When a Ga atom (bonded to 4 O; 2.44 Å from the defect) at interstitial H (charge +1; as a hydroxyl; nearest metals Ga at 2.4 Å, Ga at 2.4 Å, Ga at 2.5 Å, Ga at 2.9 Å and Zn at 3.1 Å) in amorphous Ga-Zn-O with Ga:Zn = 5:1 is calculated with r2SCAN (remark: not checked against measurements; a learned potential made the glass; without the cell's charged background, about 0.2 eV higher per unit of positive charge; with the core hole its sign may differ), the Ga 1s XPS binding energy shift (initial-state approximation) referenced to the mean of all Ga sites in the defect-free film is 0.23 eV and the initial-state Ga 1s core-level binding energy shift relative to the same atom in the defect-free structure is 0.27 eV.

We ran r2SCAN on a Ga atom (bonded to 3 O; to 4 O without the defect; 2.86 Å from the defect) at interstitial H (charge -1; as a hydroxyl; nearest metals Zn at 2.5 Å, Zn at 2.5 Å, Ga at 2.6 Å, Ga at 2.6 Å and Ga at 2.9 Å) in amorphous 1:2:1 indium-gallium-zinc oxide (remark: not checked against measurements; a learned potential made the glass; metals trap two of the electrons, and in HSE06 such forms are almost never as stable as charge +1; includes a lasting rearrangement of the glass; without the cell's charged background, about 0.2 eV higher per unit of positive charge; with the core hole its sign may differ) and found that its Ga 1s XPS binding energy shift (initial-state approximation) referenced to the mean of all Ga sites in the defect-free film is 0.14 eV and its initial-state Ga 1s core-level binding energy shift relative to the same atom in the defect-free structure is 0.30 eV.

We ran r2SCAN on a Ga atom (bonded to 5 O; 2.53 Å from the defect) at interstitial H (charge -1; as a hydroxyl; nearest metals Ga at 2.4 Å, Ga at 2.5 Å, Ga at 2.7 Å, Ga at 3.3 Å and Ga at 3.3 Å) in am-Ga2O3 (remark: not checked against measurements; a learned potential made the glass; metals trap two of the electrons; includes a lasting rearrangement of the glass; without the cell's charged background, about 0.2 eV higher per unit of positive charge; with the core hole its sign may differ) and found that its Ga 1s XPS binding energy shift (initial-state approximation) referenced to the mean of all Ga sites in the defect-free film is -0.06 eV and its initial-state Ga 1s core-level binding energy shift relative to the same atom in the defect-free structure is -0.16 eV.

We ran r2SCAN on a Ga atom (bonded to 4 O; 3.80 Å from the defect) at interstitial H (charge +1; as a hydroxyl; nearest metals Zn at 2.3 Å, Zn at 2.4 Å, Zn at 2.4 Å, Zn at 2.6 Å and Ga at 3.6 Å) in amorphous Ga-Zn-O with Ga:Zn = 1:1 (remark: not checked against measurements; a learned potential made the glass; without the cell's charged background, about 0.2 eV higher per unit of positive charge; with the core hole its sign may differ) and found that its Ga 1s XPS binding energy shift (initial-state approximation) referenced to the mean of all Ga sites in the defect-free film is -0.12 eV and its initial-state Ga 1s core-level binding energy shift relative to the same atom in the defect-free structure is -0.11 eV.